| Compound | Symmetry | Theory | Result |
|---|---|---|---|
| CoFeSiO4 | Cc | r2SCAN+U | formation energy -2.12 eV/atom |
| tetragonal Ba2PmNbO6 | I4/m, No. 87 | r2SCAN | formation energy -3.33 eV/atom |
| hexagonal RbZnVO4 | P6_3, No. 173 | PBE | volume 18.1 Å³/atom |
| rhombohedral MgTi(BO3)2 | R-3, No. 148 | HSE06 | calculated least direct gap 4.69 eV |